Calculated properties

Calculations on holes in C10H10LiNO3 (C2) with HSE06+SOC (remark: The holes are so heavy that they may hop rather than move in bands, which the calculation assumes) yield a Seebeck coefficient at 900 K (doping 1e+18 per cm³) of 748 μV/K, a Seebeck coefficient at 900 K (doping 1e+19 per cm³) of 549 μV/K, a Seebeck coefficient at 900 K (doping 1e+20 per cm³) of 350 μV/K and a Seebeck coefficient at 900 K (doping 1e+21 per cm³) of 148 μV/K.
With r2SCAN+SOC, we obtain for n-type carriers in Ba2CaP2 (barium calcium phosphide) (P21/c, #14) a Seebeck coefficient at 900 K (doping 1e+18 per cm³) of -685 μV/K, a Seebeck coefficient at 900 K (doping 1e+19 per cm³) of -486 μV/K, a Seebeck coefficient at 900 K (doping 1e+20 per cm³) of -290 μV/K and a Seebeck coefficient at 900 K (doping 1e+21 per cm³) of -108 μV/K.
With HSE06+SOC, we obtain for p-type conduction in Sr2(CN2)F2 (P-3m1, #164) (remark: The holes are so heavy that they may hop rather than move in bands, which the calculation assumes) a Seebeck coefficient at 900 K (doping 1e+18 per cm³) of 905 μV/K, a Seebeck coefficient at 900 K (doping 1e+19 per cm³) of 707 μV/K, a Seebeck coefficient at 900 K (doping 1e+20 per cm³) of 508 μV/K and a Seebeck coefficient at 900 K (doping 1e+21 per cm³) of 308 μV/K.
With HSE06+SOC, we obtain for holes in Mg2ZnCrN4 (I-42m) a Seebeck coefficient at 900 K (doping 1e+18 per cm³) of 828 μV/K, a Seebeck coefficient at 900 K (doping 1e+19 per cm³) of 630 μV/K, a Seebeck coefficient at 900 K (doping 1e+20 per cm³) of 432 μV/K and a Seebeck coefficient at 900 K (doping 1e+21 per cm³) of 235 μV/K.
Calculations on n-type carriers in 1:2 ordered perovskite barium calcium tantalate with HSE06+SOC yield a Seebeck coefficient at 900 K (doping 1e+18 per cm³) of -712 μV/K, a Seebeck coefficient at 900 K (doping 1e+19 per cm³) of -515 μV/K, a Seebeck coefficient at 900 K (doping 1e+20 per cm³) of -325 μV/K and a Seebeck coefficient at 900 K (doping 1e+21 per cm³) of -158 μV/K.
Calculations on electrons in Mg2CdZn2S5 (I-4m2) with HSE06+SOC yield a Seebeck coefficient at 900 K (doping 1e+18 per cm³) of -449 μV/K, a Seebeck coefficient at 900 K (doping 1e+19 per cm³) of -256 μV/K and a Seebeck coefficient at 900 K (doping 1e+20 per cm³) of -93 μV/K.
Calculations on n-type carriers in Ag5PS4Cl2 (Amm2, #38) with r2SCAN+SOC yield a Seebeck coefficient at 900 K (doping 1e+18 per cm³) of -469 μV/K, a Seebeck coefficient at 900 K (doping 1e+19 per cm³) of -275 μV/K and a Seebeck coefficient at 900 K (doping 1e+20 per cm³) of -109 μV/K.
Calculations on electrons in C4H14CdCl4N2 (P21/c) with r2SCAN+SOC yield a Seebeck coefficient at 900 K (doping 1e+18 per cm³) of -623 μV/K, a Seebeck coefficient at 900 K (doping 1e+19 per cm³) of -425 μV/K, a Seebeck coefficient at 900 K (doping 1e+20 per cm³) of -230 μV/K and a Seebeck coefficient at 900 K (doping 1e+21 per cm³) of -58 μV/K.
Calculations on n-type carriers in barium orthothiophosphate (P-3m1, #164) with HSE06+SOC yield a Seebeck coefficient at 900 K (doping 1e+18 per cm³) of -578 μV/K, a Seebeck coefficient at 900 K (doping 1e+19 per cm³) of -382 μV/K, a Seebeck coefficient at 900 K (doping 1e+20 per cm³) of -197 μV/K and a Seebeck coefficient at 900 K (doping 1e+21 per cm³) of -65 μV/K.
Calculations on n-type carriers in monoclinic gallium sesquisulfide (Cc, #9) with HSE06+SOC yield a Seebeck coefficient at 900 K (doping 1e+18 per cm³) of -506 μV/K, a Seebeck coefficient at 900 K (doping 1e+19 per cm³) of -315 μV/K, a Seebeck coefficient at 900 K (doping 1e+20 per cm³) of -171 μV/K and a Seebeck coefficient at 900 K (doping 1e+21 per cm³) of -93 μV/K.
Calculations on p-type conduction in Mg(BF4)F (C2/c, #15) with r2SCAN+SOC (remark: The holes are so heavy that they may hop rather than move in bands, which the calculation assumes) yield a Seebeck coefficient at 900 K (doping 1e+18 per cm³) of 912 μV/K, a Seebeck coefficient at 900 K (doping 1e+19 per cm³) of 714 μV/K, a Seebeck coefficient at 900 K (doping 1e+20 per cm³) of 515 μV/K and a Seebeck coefficient at 900 K (doping 1e+21 per cm³) of 316 μV/K.
With r2SCAN+SOC, we obtain for n-type carriers in MgSnAsP (I212121, #24) a Seebeck coefficient at 900 K (doping 1e+18 per cm³) of -479 μV/K, a Seebeck coefficient at 900 K (doping 1e+19 per cm³) of -302 μV/K, a Seebeck coefficient at 900 K (doping 1e+20 per cm³) of -210 μV/K and a Seebeck coefficient at 900 K (doping 1e+21 per cm³) of -138 μV/K.